Simulation summary

Calculations on Mo2NiO7 in R-3 with r2SCAN+U yield a thermal pressure coefficient αK_T at room temperature calculated with r²SCAN+U of 0.52 MPa/K.